Relaxed structures from a DFT study of Sc on Si's site at the C core of the basal 30° Shockley partial in SiC (P63mc)

They can include metastable forms and reference structures, such as a clean host or a free molecule. Learned potentials proposed many of the starting structures, and made any amorphous part.

The defect in the dipole's cell (C448ScSi447, charge +1), relaxed in r2SCAN:
896
Lattice="19.1785 -20.1684 -0.681 18.2296 20.1684 0.7312 0 0 12.3107" pbc="T T T"
C 20.713 -0.312 0.024
Si 17.158 0.31 0.045
Si 20.819 -2.201 0.143
C 15.407 -0.332 0.101
Si 11.939 0.231 0.081
C 17.263 -17.957 0.183
Si 20.827 -17.332 0.187
C 20.881 -15.442 0.243
C 20.898 -5.353 0.248
Si 19.106 -4.73 0.235
C 19.055 -2.834 0.167
C 24.433 -2.801 0.194
Si 15.497 -2.222 0.202
Si 26.207 -2.143 0.208
C 15.549 -15.433 0.281
Si 19.111 -14.808 0.255
C 19.138 -12.913 0.289
C 24.498 -12.926 0.312
Si 15.585 -12.286 0.324
Si 20.924 -12.29 0.289
C 15.592 -10.402 0.325
C 20.931 -10.397 0.303
Si 17.369 -9.771 0.303
Si 22.714 -9.764 0.324
C 17.363 -7.879 0.287
C 22.706 -7.861 0.32
Si 15.583 -7.261 0.301
Si 20.919 -7.246 0.287
C 15.565 -5.376 0.276
Si 13.785 -4.758 0.315
Si 24.473 -4.7 0.283
C 13.747 -2.867 0.28
Si 10.252 -2.299 0.338
C 13.804 -12.902 0.364
C 10.257 -10.389 0.428
C 26.286 -10.4 0.386
Si 12.037 -9.772 0.377
C 12.033 -7.891 0.358
Si 10.253 -7.283 0.418
Si 26.285 -7.216 0.394
C 10.25 -5.411 0.421
C 26.28 -5.3 0.362
Si 28.071 -9.77 0.451
C 28.067 -7.854 0.477
Si 8.481 -4.781 0.492
Si 29.895 -4.701 0.54
C 8.49 -2.9 0.529
C 31.672 -5.349 0.593
C 29.937 -2.799 0.596
Si 4.993 -2.223 0.642
Si 8.647 0.253 0.592
C 3.215 -2.846 0.658
Si 31.752 -2.193 0.682
C 5.066 -0.329 0.737
C 31.875 -0.296 0.825
Si 3.318 0.312 0.766
Si 35.416 0.322 0.827
Si 30.144 0.348 0.898
C 3.413 2.202 0.863
Si 7.06 2.789 0.924
C 8.802 2.084 1.044
C 30.2 2.244 1.02
Si 33.738 2.848 0.954
C 7.087 4.688 0.99
Si 5.303 5.337 0.959
Si 7.11 7.862 1.036
Si 28.483 2.977 1.143
Si 10.696 5.305 1.116
Si 32.018 5.379 1.067
C 10.701 7.227 1.136
C 28.49 4.829 1.165
Si 26.71 5.426 1.246
C 26.709 7.299 1.236
Si 12.475 7.859 1.215
Si 28.487 7.908 1.174
C 12.469 9.76 1.219
Si 24.926 10.401 1.229
C 24.928 12.281 1.222
Si 12.473 12.922 1.247
C 25.003 2.253 1.327
C 12.514 4.689 1.28
C 23.186 4.754 1.331
Si 16.085 5.352 1.344
C 16.057 7.247 1.293
C 21.386 7.265 1.316
Si 17.83 7.878 1.312
Si 23.154 7.9 1.29
C 17.82 9.766 1.296
C 23.15 9.777 1.268
Si 14.25 10.392 1.265
Si 19.597 10.4 1.295
C 14.254 12.294 1.282
C 19.603 12.293 1.299
Si 17.827 12.915 1.308
Si 23.157 12.908 1.268
C 17.85 14.805 1.335
C 23.171 14.79 1.296
Si 16.079 15.438 1.334
Si 21.407 15.43 1.332
C 19.72 2.215 1.443
Si 12.62 2.794 1.422
Si 17.933 2.838 1.446
Si 23.226 2.868 1.384
C 17.874 4.726 1.372
Si 21.406 5.375 1.353
C 16.127 17.334 1.392
Si 17.918 17.963 1.409
C 23.349 -0.298 1.543
Si 25.074 0.356 1.455
C 14.421 2.191 1.478
C 17.994 19.859 1.485
C 18.07 -0.322 1.591
Si 14.482 0.298 1.626
Si 19.816 0.321 1.55
C 19.922 -17.96 1.71
Si 18.162 -17.328 1.731
C 16.399 -2.847 1.741
C 21.733 -2.823 1.704
Si 18.155 -2.211 1.696
Si 23.502 -2.185 1.699
C 12.694 -0.371 1.72
C 18.21 -15.439 1.788
Si 16.445 -14.803 1.82
Si 21.789 -14.815 1.792
C 21.816 -12.916 1.826
Si 18.251 -12.289 1.833
Si 23.605 -12.295 1.848
C 18.259 -10.401 1.84
Si 20.039 -9.768 1.839
C 14.695 -7.88 1.849
C 20.031 -7.871 1.827
Si 18.249 -7.253 1.819
C 18.228 -5.365 1.786
C 23.583 -5.335 1.824
Si 16.444 -4.741 1.798
Si 21.783 -4.72 1.781
C 27.206 -2.72 1.822
Si 12.84 -2.246 1.82
C 16.468 -12.912 1.853
Si 12.924 -12.272 1.914
C 12.927 -10.396 1.907
C 23.609 -10.396 1.869
Si 14.703 -9.77 1.868
Si 25.393 -9.761 1.914
C 25.387 -7.847 1.922
Si 12.914 -7.265 1.885
Si 23.597 -7.233 1.864
C 12.896 -5.378 1.87
Si 11.114 -4.756 1.943
Si 27.191 -4.659 1.906
C 11.071 -2.827 1.949
Si 9.365 -9.772 1.976
C 9.363 -7.897 1.962
Si 7.589 -7.275 2.02
Si 28.966 -7.227 2.033
C 7.597 -5.399 2.041
C 28.975 -5.317 2.048
Si 5.835 -4.752 2.1
Si 7.659 -2.265 2.112
Si 29.051 -2.164 2.136
Si 32.581 -4.724 2.155
C 5.871 -2.861 2.155
C 32.629 -2.825 2.219
Si 2.343 -2.209 2.207
C 7.814 -0.382 2.191
Si 34.43 -2.202 2.258
C 2.411 -0.315 2.282
Si 0.66 0.319 2.306
Si 6.017 0.29 2.266
C 29.274 -0.293 2.442
C 34.517 -0.306 2.355
Si 32.765 0.331 2.389
Si 27.639 0.552 2.357
C 6.108 2.176 2.429
Si 4.334 2.82 2.419
C 32.843 2.22 2.488
C 4.388 4.713 2.481
Si 9.78 2.726 2.587
Si 31.097 2.867 2.558
C 9.796 4.647 2.625
C 31.124 4.752 2.612
Si 8.003 5.308 2.55
C 8.01 7.224 2.581
C 27.623 2.369 2.709
Si 29.372 5.423 2.694
C 29.376 7.297 2.705
Si 9.796 7.853 2.654
C 9.787 9.76 2.682
Si 11.57 10.393 2.748
Si 25.855 2.925 2.832
C 25.83 4.793 2.804
Si 13.405 5.337 2.816
C 13.382 7.237 2.771
C 24.045 7.283 2.826
Si 15.158 7.869 2.82
Si 25.818 7.907 2.781
C 15.146 9.762 2.811
C 20.487 9.771 2.833
C 25.816 9.778 2.76
Si 16.927 10.396 2.832
Si 22.262 10.403 2.812
C 11.57 12.302 2.772
C 16.932 12.292 2.842
C 22.267 12.29 2.81
Si 15.153 12.915 2.83
Si 20.494 12.915 2.838
C 11.627 2.133 2.915
C 22.367 2.23 2.944
C 15.205 4.719 2.889
C 20.534 4.736 2.905
Si 18.751 5.363 2.903
Si 24.055 5.401 2.852
C 18.725 7.256 2.859
Si 20.495 7.887 2.853
C 15.177 14.809 2.859
C 20.514 14.801 2.866
Si 18.747 15.435 2.883
C 18.789 17.329 2.938
C 26.066 -0.246 3.015
C 17.069 2.206 3.003
Si 15.281 2.831 2.991
Si 20.584 2.849 2.967
C 20.713 -0.312 3.111
Si 17.165 0.31 3.108
Si 22.457 0.337 3.063
C 19.056 -2.834 3.249
Si 20.82 -2.201 3.224
C 15.421 -0.338 3.153
C 17.262 -17.957 3.26
Si 20.826 -17.333 3.261
C 20.882 -15.442 3.32
Si 19.11 -14.808 3.332
C 20.898 -5.353 3.327
Si 19.106 -4.73 3.314
C 13.751 -2.872 3.343
C 24.452 -2.788 3.27
Si 15.5 -2.225 3.27
Si 26.237 -2.125 3.288
Si 11.804 0.254 3.306
C 15.549 -15.433 3.358
C 13.805 -12.902 3.441
C 19.138 -12.913 3.366
C 24.498 -12.924 3.388
Si 15.585 -12.286 3.4
Si 20.924 -12.29 3.366
C 15.592 -10.403 3.4
C 20.931 -10.398 3.38
Si 17.37 -9.772 3.38
Si 22.713 -9.765 3.401
C 12.034 -7.892 3.435
C 17.363 -7.879 3.363
C 22.706 -7.862 3.398
Si 15.584 -7.262 3.379
Si 20.918 -7.246 3.365
C 15.566 -5.377 3.351
C 26.283 -5.299 3.437
Si 13.786 -4.761 3.39
Si 24.48 -4.693 3.36
C 10.257 -10.389 3.507
C 26.287 -10.403 3.462
Si 12.037 -9.773 3.453
Si 28.07 -9.769 3.529
Si 10.253 -7.286 3.486
Si 26.285 -7.215 3.47
C 10.249 -5.416 3.49
C 28.066 -7.854 3.554
Si 8.476 -4.793 3.581
Si 29.894 -4.706 3.621
C 8.475 -2.921 3.639
Si 10.23 -2.316 3.595
C 31.672 -5.35 3.671
C 3.214 -2.846 3.729
C 29.936 -2.805 3.684
Si 4.994 -2.223 3.709
Si 31.75 -2.191 3.765
C 5.072 -0.33 3.778
Si 3.319 0.312 3.822
Si 8.594 0.264 3.824
C 31.864 -0.294 3.921
Si 35.418 0.322 3.906
C 3.413 2.201 3.935
Si 30.122 0.357 3.979
Si 7.032 2.802 4.002
Si 33.739 2.849 4.031
Si 5.297 5.341 4.035
C 8.816 2.139 4.071
C 30.21 2.241 4.104
C 7.08 4.694 4.067
Si 32.019 5.379 4.144
Si 7.112 7.858 4.114
C 10.22 -0.506 4.155
Si 28.49 2.937 4.221
C 28.487 4.803 4.249
Si 10.7 5.297 4.194
C 10.693 7.213 4.203
C 12.509 4.69 4.343
Si 26.713 5.42 4.323
C 26.71 7.295 4.314
Si 12.474 7.853 4.29
Si 28.487 7.91 4.253
C 12.466 9.755 4.297
C 23.151 9.777 4.346
Si 14.249 10.39 4.342
Si 24.927 10.402 4.306
C 24.929 12.281 4.298
Si 12.472 12.921 4.325
Si 23.157 12.909 4.344
C 25.007 2.265 4.402
Si 12.547 2.798 4.446
C 23.187 4.755 4.408
Si 16.084 5.354 4.423
Si 21.407 5.376 4.43
C 16.058 7.249 4.372
C 21.387 7.266 4.394
Si 17.831 7.879 4.39
Si 23.155 7.899 4.367
C 17.82 9.767 4.374
Si 19.597 10.4 4.373
C 14.253 12.292 4.36
C 19.603 12.293 4.377
Si 17.827 12.915 4.386
C 17.85 14.805 4.414
C 23.171 14.79 4.369
Si 16.08 15.437 4.412
Si 21.407 15.43 4.407
Si 25.122 0.382 4.513
C 14.371 2.192 4.518
C 19.719 2.215 4.524
Si 17.932 2.838 4.528
Si 23.227 2.871 4.459
C 17.873 4.727 4.452
C 16.128 17.333 4.47
Si 17.918 17.963 4.487
C 23.384 -0.29 4.613
Si 19.807 0.32 4.631
C 17.995 19.858 4.564
C 18.054 -0.321 4.673
Si 14.545 0.298 4.679
C 19.919 -17.961 4.785
Si 18.16 -17.328 4.807
C 16.39 -2.844 4.821
C 21.742 -2.819 4.78
Si 18.149 -2.21 4.775
Si 23.512 -2.179 4.772
C 12.854 -0.366 4.763
C 18.21 -15.439 4.866
Si 16.445 -14.803 4.898
Si 21.785 -14.811 4.869
C 16.468 -12.911 4.931
C 21.814 -12.913 4.903
Si 18.25 -12.288 4.91
Si 23.605 -12.295 4.926
C 18.258 -10.401 4.917
C 23.609 -10.396 4.947
Si 14.708 -9.776 4.945
Si 20.038 -9.768 4.916
C 14.706 -7.894 4.927
C 20.03 -7.871 4.905
Si 18.247 -7.253 4.897
Si 23.598 -7.233 4.939
C 12.929 -5.42 4.948
C 18.225 -5.364 4.864
C 23.585 -5.334 4.898
Si 16.439 -4.739 4.877
Si 21.786 -4.718 4.857
C 27.198 -2.731 4.904
Si 12.877 -2.261 4.887
Si 12.925 -12.272 4.991
C 12.928 -10.396 4.985
Si 25.393 -9.763 4.991
C 9.365 -7.89 5.04
C 25.388 -7.848 4.998
Si 12.931 -7.286 4.963
Si 11.155 -4.838 5.017
Si 27.189 -4.666 4.984
C 11.17 -3.009 5.019
Si 9.366 -9.769 5.054
Si 7.587 -7.279 5.099
Si 28.965 -7.229 5.111
C 7.588 -5.409 5.12
C 28.973 -5.321 5.127
Si 5.826 -4.759 5.178
Si 32.582 -4.726 5.232
C 5.839 -2.874 5.233
Si 7.598 -2.256 5.186
Si 29.024 -2.166 5.209
C 32.633 -2.828 5.296
Si 2.348 -2.211 5.284
Si 34.432 -2.203 5.336
C 7.607 -0.363 5.274
C 2.425 -0.316 5.356
C 34.522 -0.307 5.433
Si 0.665 0.317 5.382
Si 5.92 0.3 5.35
C 29.169 -0.268 5.486
Si 32.775 0.332 5.461
C 6.087 2.185 5.5
Si 4.32 2.831 5.493
C 32.847 2.221 5.567
Si 31.104 2.871 5.633
C 4.382 4.72 5.557
Si 7.999 5.308 5.63
Si 9.798 2.743 5.66
C 9.797 4.652 5.701
C 31.126 4.753 5.69
C 8.008 7.221 5.66
Si 9.793 7.847 5.73
C 27.598 2.361 5.786
Si 29.374 5.423 5.766
C 13.377 7.23 5.847
C 29.376 7.296 5.781
C 9.787 9.755 5.758
C 25.817 9.78 5.838
Si 11.569 10.391 5.825
C 11.569 12.301 5.85
C 10.241 -0.517 5.894
Si 25.834 2.934 5.914
C 25.827 4.796 5.885
Si 13.396 5.328 5.893
Si 24.052 5.404 5.931
C 18.726 7.257 5.936
C 24.045 7.285 5.904
Si 15.156 7.867 5.897
Si 20.496 7.887 5.93
Si 25.818 7.908 5.858
C 15.144 9.76 5.889
C 20.488 9.772 5.911
Si 16.926 10.395 5.91
Si 22.263 10.404 5.889
C 16.931 12.291 5.92
C 22.268 12.291 5.887
Si 15.153 12.914 5.908
Si 20.495 12.915 5.915
C 15.177 14.807 5.936
C 20.515 14.801 5.943
Si 27.617 0.552 6.002
C 11.638 2.155 5.977
C 22.37 2.23 6.02
Si 20.587 2.85 6.043
C 15.195 4.715 5.964
C 20.535 4.737 5.982
Si 18.752 5.365 5.979
Si 18.747 15.436 5.961
C 18.792 17.33 6.016
C 25.994 -0.277 6.104
Si 22.465 0.338 6.132
C 17.043 2.207 6.075
Si 15.24 2.826 6.051
C 20.72 -0.312 6.181
Si 11.866 0.265 6.21
Si 17.153 0.312 6.201
C 17.263 -17.957 6.339
Si 20.817 -17.331 6.336
C 19.059 -2.834 6.323
Si 20.823 -2.201 6.299
C 15.402 -0.33 6.258
C 15.549 -15.433 6.437
C 20.879 -15.441 6.397
Si 19.109 -14.807 6.41
C 19.137 -12.912 6.444
Si 20.923 -12.289 6.444
C 17.362 -7.879 6.442
Si 20.919 -7.245 6.442
C 15.563 -5.376 6.431
C 20.899 -5.353 6.403
Si 19.108 -4.73 6.39
Si 24.475 -4.7 6.438
C 13.745 -2.862 6.437
C 24.441 -2.797 6.35
Si 15.495 -2.22 6.358
Si 26.221 -2.156 6.373
C 13.804 -12.902 6.519
C 24.499 -12.927 6.466
Si 15.585 -12.286 6.479
C 15.592 -10.403 6.481
C 20.931 -10.397 6.457
C 26.287 -10.403 6.539
Si 12.037 -9.773 6.532
Si 17.369 -9.771 6.458
Si 22.713 -9.764 6.479
C 12.033 -7.893 6.513
C 22.706 -7.861 6.474
Si 15.583 -7.261 6.457
Si 26.284 -7.217 6.548
C 26.281 -5.301 6.516
Si 13.783 -4.756 6.47
Si 10.247 -2.32 6.488
C 10.257 -10.39 6.584
Si 28.069 -9.769 6.606
C 28.066 -7.855 6.632
Si 10.253 -7.285 6.573
C 10.25 -5.415 6.576
Si 8.478 -4.79 6.644
C 31.671 -5.349 6.749
Si 29.894 -4.705 6.695
C 8.485 -2.916 6.677
Si 8.653 0.236 6.722
C 3.211 -2.848 6.812
C 29.934 -2.8 6.751
Si 4.989 -2.227 6.793
Si 31.752 -2.196 6.837
C 5.056 -0.334 6.882
Si 3.309 0.311 6.916
C 31.868 -0.297 6.981
Si 35.417 0.322 6.984
Si 30.146 0.359 7.047
C 3.398 2.201 7.005
C 8.823 2.105 7.091
Si 7.023 2.787 7.068
Si 33.74 2.849 7.11
C 7.083 4.683 7.143
Si 5.296 5.337 7.113
C 30.206 2.246 7.176
Si 32.019 5.379 7.223
Si 7.111 7.858 7.194
Si 28.494 2.971 7.302
C 28.487 4.819 7.322
Si 10.695 5.299 7.28
C 10.69 7.212 7.279
Si 28.487 7.908 7.33
C 12.498 4.687 7.429
Si 26.709 5.425 7.403
C 16.057 7.248 7.447
C 26.709 7.298 7.391
Si 12.473 7.853 7.367
Si 23.155 7.9 7.445
C 12.465 9.754 7.375
C 23.15 9.777 7.423
Si 14.249 10.39 7.421
Si 24.926 10.401 7.384
C 14.252 12.292 7.438
C 24.928 12.28 7.378
Si 12.472 12.921 7.403
Si 23.157 12.907 7.423
C 24.999 2.259 7.484
Si 12.518 2.794 7.534
Si 23.22 2.872 7.54
C 17.873 4.728 7.525
C 23.186 4.755 7.487
Si 16.084 5.354 7.495
Si 21.406 5.377 7.508
C 21.387 7.266 7.472
Si 17.831 7.879 7.467
C 17.82 9.767 7.452
Si 19.597 10.4 7.45
C 19.603 12.293 7.454
Si 17.827 12.915 7.463
C 17.85 14.805 7.491
C 23.17 14.788 7.45
Si 16.08 15.437 7.49
Si 21.406 15.429 7.487
C 16.127 17.334 7.549
Si 25.073 0.37 7.619
C 14.339 2.191 7.601
C 19.717 2.216 7.595
Si 17.929 2.84 7.594
Si 17.919 17.963 7.565
C 17.995 19.858 7.642
C 18.069 -0.323 7.742
C 23.357 -0.297 7.699
Si 19.814 0.321 7.703
Si 18.155 -2.212 7.85
Si 14.455 0.299 7.769
C 19.921 -17.959 7.866
Si 18.161 -17.327 7.887
C 18.21 -15.438 7.944
Si 21.785 -14.812 7.946
C 18.228 -5.365 7.94
Si 21.783 -4.72 7.936
C 16.4 -2.848 7.894
C 21.736 -2.822 7.859
Si 23.505 -2.186 7.856
C 12.663 -0.348 7.858
Si 16.445 -14.802 7.976
C 16.469 -12.911 8.009
C 21.814 -12.914 7.98
Si 18.251 -12.288 7.988
Si 23.603 -12.294 8.003
C 18.259 -10.401 7.995
C 23.608 -10.395 8.023
Si 14.703 -9.77 8.023
Si 20.039 -9.768 7.994
C 14.694 -7.88 8.004
C 20.031 -7.871 7.982
Si 12.913 -7.266 8.04
Si 18.249 -7.254 7.975
Si 23.597 -7.233 8.018
C 12.894 -5.38 8.024
C 23.583 -5.334 7.979
Si 16.444 -4.741 7.952
C 27.201 -2.73 7.982
Si 12.829 -2.234 7.966
Si 12.924 -12.272 8.069
C 12.927 -10.397 8.063
Si 9.364 -9.772 8.132
Si 25.393 -9.761 8.068
C 9.362 -7.897 8.118
C 25.387 -7.847 8.076
Si 11.113 -4.757 8.099
Si 27.189 -4.668 8.063
C 11.066 -2.829 8.105
Si 7.588 -7.276 8.177
Si 28.965 -7.229 8.189
C 7.596 -5.401 8.197
C 28.974 -5.318 8.204
Si 5.832 -4.756 8.255
Si 32.58 -4.724 8.311
C 5.864 -2.867 8.308
Si 7.65 -2.279 8.25
Si 29.037 -2.177 8.286
C 7.792 -0.404 8.305
C 32.627 -2.824 8.375
Si 2.343 -2.21 8.363
Si 34.429 -2.202 8.414
C 2.411 -0.315 8.437
Si 5.998 0.282 8.406
C 34.512 -0.306 8.511
Si 0.66 0.319 8.462
Si 32.76 0.332 8.546
C 6.059 2.172 8.547
C 29.228 -0.287 8.564
Si 27.611 0.55 8.65
C 32.842 2.22 8.645
Si 4.303 2.822 8.558
C 4.381 4.715 8.634
Si 9.735 2.729 8.712
Si 31.099 2.869 8.718
Si 7.991 5.308 8.712
C 8.007 7.223 8.739
C 9.784 4.643 8.78
C 31.124 4.752 8.768
Si 9.793 7.854 8.806
C 9.785 9.76 8.834
C 27.609 2.36 8.859
Si 29.372 5.421 8.851
C 13.381 7.233 8.922
C 29.375 7.295 8.86
Si 25.817 7.907 8.937
C 25.816 9.778 8.916
Si 11.569 10.392 8.904
C 11.569 12.302 8.927
Si 25.837 2.93 8.995
C 15.2 4.715 9.034
C 25.828 4.794 8.961
Si 13.401 5.334 8.967
Si 24.052 5.403 9.009
C 18.724 7.256 9.013
C 24.045 7.284 8.982
Si 15.158 7.868 8.973
Si 20.495 7.887 9.008
C 15.146 9.761 8.966
C 20.487 9.771 8.988
Si 16.926 10.395 8.987
Si 22.262 10.403 8.967
C 16.931 12.292 8.998
C 22.267 12.29 8.966
Si 15.152 12.915 8.985
Si 20.494 12.915 8.994
C 15.176 14.809 9.014
C 20.514 14.8 9.021
Si 18.747 15.435 9.039
C 11.584 2.137 9.108
C 17.056 2.204 9.141
C 22.362 2.231 9.097
Si 15.263 2.828 9.11
Si 20.581 2.85 9.12
C 20.532 4.737 9.059
Si 18.75 5.364 9.056
C 18.79 17.329 9.094
C 26.05 -0.254 9.18
Si 22.448 0.337 9.217
C 15.414 -0.338 9.295
C 20.707 -0.312 9.26
Si 17.16 0.309 9.255
C 17.264 -17.956 9.417
Si 20.826 -17.332 9.418
C 19.055 -2.835 9.402
C 24.448 -2.789 9.428
Si 15.497 -2.227 9.419
Si 20.818 -2.201 9.378
C 15.55 -15.433 9.514
C 20.881 -15.441 9.476
Si 19.11 -14.808 9.488
C 19.138 -12.912 9.522
C 24.494 -12.921 9.543
Si 20.923 -12.289 9.522
C 20.931 -10.397 9.535
Si 17.37 -9.771 9.535
C 17.363 -7.879 9.518
Si 15.584 -7.262 9.534
Si 20.919 -7.246 9.52
C 15.565 -5.377 9.505
C 20.898 -5.354 9.481
Si 13.785 -4.761 9.54
Si 19.106 -4.731 9.469
Si 24.478 -4.696 9.517
C 13.748 -2.873 9.487
Si 26.233 -2.14 9.454
Si 11.792 0.247 9.461
C 13.805 -12.902 9.597
Si 15.585 -12.285 9.555
C 15.592 -10.402 9.556
C 26.286 -10.399 9.615
Si 12.037 -9.772 9.608
Si 22.713 -9.765 9.557
C 12.033 -7.891 9.59
C 22.706 -7.862 9.553
Si 10.253 -7.284 9.641
Si 26.284 -7.217 9.626
C 10.247 -5.413 9.647
C 26.282 -5.302 9.594
C 10.257 -10.388 9.662
Si 28.07 -9.77 9.685
C 28.067 -7.855 9.709
Si 8.474 -4.789 9.735
Si 10.225 -2.309 9.75
C 31.669 -5.348 9.826
Si 29.892 -4.702 9.777
C 8.47 -2.914 9.791
C 29.928 -2.795 9.837
C 3.214 -2.846 9.885
Si 4.994 -2.225 9.865
Si 31.744 -2.19 9.919
C 5.073 -0.331 9.933
Si 8.541 0.217 9.936
Si 3.32 0.312 9.978
C 8.612 2.056 9.98
C 31.842 -0.292 10.069
Si 35.418 0.322 10.061
C 3.412 2.202 10.09
Si 6.955 2.803 10.123
Si 30.097 0.366 10.153
Si 33.739 2.849 10.188
C 7.07 4.694 10.223
Si 5.293 5.346 10.192
C 10.205 -0.485 10.312
C 30.2 2.246 10.257
Si 32.019 5.379 10.3
C 10.701 7.232 10.343
Si 7.108 7.863 10.273
Si 28.477 2.937 10.393
C 28.483 4.803 10.4
Si 10.696 5.317 10.368
Si 12.477 7.859 10.442
Si 28.487 7.91 10.407
C 12.515 4.691 10.502
Si 26.71 5.422 10.482
C 16.056 7.246 10.526
C 21.386 7.266 10.549
C 26.709 7.297 10.469
Si 17.83 7.877 10.545
Si 23.154 7.9 10.523
C 12.469 9.759 10.452
C 17.819 9.766 10.529
C 23.15 9.777 10.501
Si 14.25 10.392 10.498
Si 19.597 10.4 10.528
Si 24.926 10.402 10.462
C 14.253 12.294 10.515
C 19.603 12.292 10.533
C 24.929 12.282 10.455
Si 12.472 12.922 10.481
Si 17.827 12.915 10.541
Si 23.157 12.908 10.5
C 23.171 14.789 10.526
C 24.997 2.262 10.558
Si 12.61 2.807 10.599
Si 23.222 2.871 10.615
C 17.872 4.725 10.603
C 23.184 4.755 10.564
Si 16.082 5.349 10.575
Si 21.405 5.377 10.585
C 17.85 14.805 10.569
Si 16.08 15.438 10.567
Si 21.407 15.43 10.563
C 16.128 17.334 10.625
Si 17.919 17.963 10.643
Si 25.098 0.373 10.685
C 14.41 2.183 10.659
C 19.715 2.215 10.674
Si 17.927 2.836 10.674
C 17.995 19.859 10.72
C 18.05 -0.322 10.822
C 23.362 -0.29 10.759
Si 14.552 0.287 10.828
Si 19.804 0.32 10.782
C 19.925 -17.96 10.944
C 21.736 -2.821 10.934
Si 18.147 -2.211 10.928
Si 23.504 -2.179 10.929
C 12.862 -0.389 10.899
Si 18.163 -17.328 10.965
C 18.211 -15.439 11.022
Si 21.785 -14.811 11.026
C 18.224 -5.364 11.019
Si 16.438 -4.739 11.031
Si 21.784 -4.719 11.013
C 16.387 -2.844 10.973
Si 12.88 -2.274 11.036
Si 16.445 -14.803 11.054
C 16.468 -12.911 11.086
C 21.813 -12.913 11.059
Si 12.924 -12.271 11.146
Si 18.251 -12.289 11.066
Si 23.604 -12.294 11.082
C 12.928 -10.395 11.14
C 18.258 -10.401 11.073
C 23.608 -10.395 11.102
Si 14.707 -9.775 11.101
Si 20.038 -9.768 11.072
Si 25.393 -9.762 11.147
C 14.705 -7.892 11.082
C 20.03 -7.871 11.06
Si 12.929 -7.284 11.118
Si 18.247 -7.253 11.052
Si 23.598 -7.233 11.095
C 12.926 -5.415 11.102
C 23.583 -5.335 11.054
Si 27.188 -4.665 11.141
C 27.195 -2.734 11.06
Si 9.366 -9.768 11.21
C 9.365 -7.889 11.196
C 25.388 -7.847 11.155
Si 11.151 -4.832 11.174
C 11.164 -2.997 11.175
Si 7.588 -7.276 11.256
Si 28.965 -7.228 11.266
C 7.589 -5.403 11.278
C 28.973 -5.319 11.282
Si 5.825 -4.758 11.334
Si 7.595 -2.255 11.348
Si 32.582 -4.724 11.387
C 5.838 -2.873 11.39
C 32.631 -2.825 11.449
Si 2.35 -2.209 11.441
Si 29.019 -2.152 11.373
C 7.608 -0.367 11.439
Si 34.43 -2.202 11.489
C 2.43 -0.314 11.515
Si 0.669 0.318 11.539
Si 5.921 0.301 11.51
C 34.517 -0.306 11.583
Si 32.767 0.334 11.615
Sc 9.932 2.589 11.639
C 29.153 -0.259 11.654
C 6.084 2.185 11.662
C 32.843 2.222 11.72
Si 4.321 2.831 11.655
C 4.381 4.721 11.715
Si 31.098 2.869 11.793
C 31.124 4.754 11.844
Si 8.016 5.314 11.792
C 7.996 7.235 11.814
C 27.589 2.373 11.936
C 9.801 4.768 11.869
Si 29.372 5.425 11.921
C 29.376 7.298 11.934
Si 9.794 7.84 11.888
C 9.788 9.755 11.913
C 10.26 -0.471 12.046
C 25.822 4.8 12.04
C 13.378 7.233 12.002
Si 25.817 7.909 12.014
C 15.146 9.761 12.044
C 25.817 9.781 11.993
Si 11.569 10.392 11.981
Si 22.262 10.404 12.045
C 11.569 12.302 12.005
C 22.268 12.291 12.044
Si 25.836 2.935 12.066
C 15.201 4.711 12.119
C 20.533 4.736 12.136
Si 13.402 5.33 12.056
Si 18.75 5.362 12.134
Si 24.051 5.405 12.086
C 18.725 7.256 12.091
C 24.043 7.286 12.059
Si 15.156 7.867 12.052
Si 20.495 7.886 12.086
C 20.487 9.771 12.066
Si 16.926 10.395 12.065
C 16.932 12.292 12.075
Si 15.153 12.916 12.063
Si 20.495 12.915 12.071
C 15.177 14.809 12.091
C 20.515 14.802 12.099
Si 18.748 15.436 12.117
C 25.95 -0.285 12.221
C 11.966 2.08 12.197
C 17.058 2.204 12.229
C 22.366 2.23 12.176
Si 15.265 2.823 12.213
Si 20.584 2.849 12.198
C 18.793 17.331 12.171
Si 22.458 0.336 12.286
Si 27.588 0.556 12.295
